DFT results

| Compound | Case | Functional | Remark | Optical permittivity along a | Optical permittivity along b | Optical permittivity along c |
|---|---|---|---|---|---|---|
| anatase TiO2 supercell of 8 formula units with 1 Pb substituting for Ti and 2 F for O | lowest-energy configuration found, relaxed to zero stress, space group P-42m, parent anatase axes with a ≤ b | DFT (LDA) | the same calculation in PBEsol on the r2SCAN+rVV10 structure missed its lab check | 5.91 | 5.91 | 5.87 |
| perovskite SrTiO3 with 1 Sc for Ti and 1 interstitial H in 8 formula units | lowest arrangement found, stress-free, space group P1, pseudocubic axes a ≤ b ≤ c | DFT-PBEsol | the same calculation in PBEsol on the r2SCAN+rVV10 structure missed its lab check; its symmetry isn't settled | 5.72 | 5.60 | 5.63 |
| superlattice built from repeated rutile TiO2/SiO2 (001) bilayers | 2/2 cation-plane stacking, stress-free, P-421m symmetry, parent rutile axes (a ≤ b) | PBEsol on r²SCAN+rVV10 geometries | this method missed its lab check | 5.66 | 5.66 | 6.32 |
| oxygen-deficient Sr-doped rutile TiO2 (1 Ti-site Sr and 1 O vacancy in 16 f.u.) | lowest-energy configuration found, relaxed to zero stress, space group Cm, parent rutile axes with a ≤ b | DFT (LDA) | the same calculation in PBEsol on the r2SCAN+rVV10 structure missed its lab check; the rutile cell is partly reconstructed; the rutile cell can't hold a distortion that may lower it | 6.59 | 6.59 | 7.81 |
| a (111) superlattice of perovskite SrTiO3 and CaZrO3 | 3 and 1 cation planes in turn, stress-free, space group R3, pseudocubic axes a ≤ b ≤ c | PBEsol on r²SCAN+rVV10 geometries | this method missed its lab check | 5.63 | 5.63 | 5.64 |
| anatase-type TiO2 with 2 substitutional W and 1 vacancy, all on the Ti sublattice, per 8-formula-unit cell | most stable of the configurations tested, unstressed, P2 space group, axes in the ideal anatase setting with a ≤ b | PBEsol on r²SCAN+rVV10 geometries | this method missed its lab check | 6.13 | 6.13 | 5.57 |
| perovskite-type SrTiO3/SrSnO3 superlattice with (111) interfaces | period of 1 + 1 cation planes, relaxed to zero stress, P21/c, pseudocubic frame with a ≤ b ≤ c | DFT (LDA) | the same calculation in PBEsol on the r2SCAN+rVV10 structure missed its lab check | 4.96 | 4.98 | 4.98 |
| anatase TiO2 with 1 Ga for Ti and 1 P for Ti in 16 formula units | lowest arrangement found, stress-free, space group P1, the ideal anatase cell's axes a ≤ b | PBEsol on r²SCAN+rVV10 geometries | this method missed its lab check | 6.49 | 6.09 | 5.71 |
| rutile-phase TiO2 | (001) film strained to 25% of the lattice mismatch with SnO2, space group P42/mnm, ideal rutile axes with a ≤ b | DFT (LDA) | the same calculation in PBEsol on the r2SCAN+rVV10 structure missed its lab check | 7.33 | 7.33 | 8.94 |
| perovskite modification of BaSnO3 | film orientation: (111), biaxial strain: -2%, SG: C2/c, axes: pseudocubic, a ≤ b ≤ c | DFT (LDA) | the same calculation in PBEsol on the r2SCAN+rVV10 structure missed its lab check; its symmetry isn't settled | 4.68 | 4.68 | 4.67 |
| (Zn, La) co-substituted perovskite SrTiO3 (1 Zn on Ti sites and 2 La on Sr sites per 4 formula units) | zero-stress geometry in P1, lowest-energy atomic arrangement found, axes chosen so that a_pc ≤ b_pc ≤ c_pc | DFT (LDA) | the same calculation in PBEsol on the r2SCAN+rVV10 structure missed its lab check | 5.90 | 5.81 | 5.75 |
| (Be, W) co-doped rutile TiO2 with 1 Be and 1 W on Ti sites in 8 formula units | lowest-energy configuration found, relaxed to zero stress, space group P1, parent rutile axes with a ≤ b | DFT (LDA) | the same calculation in PBEsol on the r2SCAN+rVV10 structure missed its lab check; the rutile cell is partly reconstructed | 6.52 | 6.59 | 6.95 |